Computed values

When the (11-20) surface of TiMoN2 [P-6m2] (8.6 Å film) is calculated with r2SCAN+rVV10, the average DOS within approximately ±0.2 eV of the Fermi level is 0.512 states/eV per atom.
When a nanosheet of rhombohedral GeSSb2Te3 [R3m] (1 monolayer) is calculated with PET-MAD-S 1.6 (machine-learned potential) (remark: doubtful: it includes the strain energy of another functional's geometry), the formation enthalpy is -0.09 eV/atom.
We ran r2SCAN meta-GGA on Ag3In [C2/m] and found that its a is 12.53 Å, its cell length b is 3.102 Å, its unit cell dimension c is 9.949 Å and its β angle of the conventional unit cell is 128.9 degrees.
When a neutral O interstitial in ScNbC2 [R-3m] (28-atom cell) is calculated with WC, the average DOS within approximately ±0.4 eV of the Fermi level is 0.205 states/eV per atom.